{"formula": "Tl₂GeF₆", "sg": "Fm3̄m", "case": "(110) slab, 9.0 Å film", "xc": "r2SCAN", "average nearest-neighbour interatomic distance [angstrom]": 2.054, "separation of the film's two opposite outermost atomic planes [angstrom]": 8.375, "minimum atomic pair distance r_min [angstrom]": 1.794}
{"formula": "Ba3Lu2O6", "sg": "I4/mmm", "xc": "HISS+SOC", "electron effective mass [m_0]": 1.09}
{"formula": "PdAuNiSn₂", "sg": "P3m1", "case": "(112̄0) slab, 8.7 Å film", "xc": "MACE-MPA-0 (machine-learned potential)", "surface energy per unit area [J/m²]": 0.7}
{"formula": "Hf₄Rh₃Zn", "sg": "I4/mmm", "case": "(100) slab, 11.6 Å film", "xc": "HSE06", "computed E_gap [eV]": 0.0}
{"formula": "InSiTe₃", "sg": "P3̄1m", "xc": "HSE06+D3(BJ)", "computed width of the largest electronic gap close to EF [eV]": 0.780, "computed E_LUMO − E_HOMO [eV]": 0.780}
{"formula": "Fe₂TlSnO₆", "sg": "R3", "case": "Si_Sn defect, 1 in 4", "xc": "PBEsol+DMFT", "max. long-lived d moment (PM state) [Bohr magnetons]": 4.757, "maximum equal-time d-shell moment [Bohr magnetons]": 4.780}
{"formula": "Sr₃P₂", "sg": "P3̄m1", "case": "(101̄0) slab, 17.6 Å film", "xc": "WC", "CBM depth below vacuum [eV]": 3.5}
{"formula": "Sc3In2AlN6", "sg": "P2/m", "case": "Si substituting for In, 1 in 4", "xc": "r2SCAN", "ΔE_sub [eV]": -0.4}
{"formula": "Hf₂ZrS₄Se₂", "case": "isolated sheet", "xc": "PBEsol", "CBM depth below vacuum [eV]": 5.2}
{"formula": "MgS", "sg": "F-43m", "xc": "PBEsol", "longitudinal wave velocity of the polycrystalline aggregate [km s⁻¹]": 6.312, "polycrystalline shear wave velocity [km s⁻¹]": 2.962, "Debye temperature from elastic constants [K]": 351.5}
{"formula": "Ti₃Au₅", "sg": "P4/mmm", "case": "Nb_Ti defect (next to 10 Au), 16.7% Nb", "xc": "r2SCAN", "N(E) within ~0.4 eV of EF [states/eV per atom]": 0.617, "spin polarization near EF [%]": 26.73, "total magnetic moment per cell [Bohr magnetons]": 4.808, "largest atomic spin magnetic moment [Bohr magnetons]": 0.754}
{"formula": "BaMgGa₃", "sg": "I4̄m2", "xc": "PET-OMAD-S (machine-learned potential)", "bulk elastic modulus [GPa]": 42}